Computed values

| Formula | Symmetry | Functional | Electronic DOS in a window of about ±0.2 eV centered on the Fermi energy [states/eV per atom] |
|---|---|---|---|
| Cu2Al3 | P-3m1 | LDA | 0.239 |